Computed values

compound & space group & case & method & result \\
\hline
YAg5Al7 & C2 & - & OFR2 & D(E) averaged from about 0.4 eV below to about 0.4 eV above E$_{F}$ 0.256 states/eV per atom \\
RbCuH$_{2}$ & Fd$\bar{3}$m & - & HSE06 & crystal density 4.162 g/cm³; ⟨d$_{NN}$⟩ 2.086 Å; unit-cell edge length a 7.841 Å; average distance from Rb to its 4 nearest neighbors 3.251 Å \\
double perovskite Ba$_{2}$ScTaO$_{6}$ & - & - & rSCAN & formation energy -3.49 eV per atom \\
In$_{3}$AlSe$_{6}$ & Cm & phosphorus incorporated on the selenium sublattice (P$_{\mathrm{Se}}$) (site 2 of 6), 1 in 18 & HSE06+D3(BJ) & calculated widest band gap in the vicinity of the Fermi level 0.752 eV; calculated occupied-unoccupied gap 0.752 eV; net spin magnetisation per cell 1 Bohr magnetons; highest spin moment of any atom 0.353 Bohr magnetons \\
In$_{2}$HfCl$_{2}$Br$_{4}$(001) surface & C2/m & 6.0 Å film & HSE06 & calculated direct band gap 4.045 eV \\
WIr3 & - & (100) film, about 9 Å thick ({0001} on the underlying hexagonal axes) & PBEsol & D(E) averaged from about 0.2 eV below to about 0.2 eV above E$_{F}$ 0.768 states/eV per atom \\
ZrNb3N4 & P-6m2 & P substituting for N (next to 6 Nb), 1 in 16 & BEEF-vdW & D(E) averaged from about 0.4 eV below to about 0.4 eV above E$_{F}$ 0.302 states/eV per atom \\
NbPtGe & P$\bar{6}$m2 & neutral germanium antisite on the niobium site (Ge$_{\mathrm{Nb}}$), 36-atom cell & MS0 & D(E) averaged from about 0.4 eV below to about 0.4 eV above E$_{F}$ 0.586 states/eV per atom \\